DFT results

Task: estimate the r²SCAN+rVV10 result for NaNiAsO4 (space group R-3).
Answer: calculated largest energy gap near the Fermi level 2.745 eV and calculated HOMO-LUMO gap 2.745 eV

Task: estimate the DFT-PBEsol result for Cs2Bi2O5 (space group P1) (remark: doubtful).
Answer: harmonic mean of the directional hole effective masses 1.496 m₀

Task: estimate the DFT (r2SCAN) result for a neutral Si vacancy in Ca5Si2Bi (space group Fmmm) (32-atom supercell, elemental reference states).
Answer: ΔE_f 2.47 eV

Task: estimate the r²SCAN+D3(BJ)-ATM result for Sb substituting for Te (site 1 of 2) in Zn8S3Se3Te2 (space group P3m1) (on 1 of 6 sublattice sites).
Answer: substitution energy E_sub 1.41 eV

Q: What does r²SCAN+rVV10 give for Fe substituting for Pt in MgPt2In (space group P4/mmm) (1 in 16)?
A: The substitution energy E_sub is 1.91 eV.

Q: What does DFT-PBEsol give for SrCaNCl (11-20) (space group R3m) (film thickness 7.5 Å)?
A: The ionisation energy is 2.66 eV.

Task: estimate the r²SCAN+rVV10 result for InGaBi2 (110) (space group I-42d) (film thickness 4.6 Å).
Answer: ionisation energy 4.58 eV

Task: estimate the r²SCAN+rVV10+SOC result for Mo4S2Te3Se3 (space group Pm).
Answer: CBM effective mass 0.65 m₀